[PBE] KNaGeF6 (F-43m): bulk modulus B = 33 GPa
[LDA] periclase (MgO), +3% uniaxial deformation along [111], cell otherwise fixed: orientationally averaged electronic relative permittivity ε_r,∞ = 3.252, n_avg (long-wavelength limit, mean over directions) = 1.803, Δn (n_e − n_o) = 0.015 [experiment: unstrained MgO (fcc, Fm-3m): refractive index 1.736 (at 589 nm); unstrained MgO (rocksalt, Fm-3m): electronic permittivity 2.94]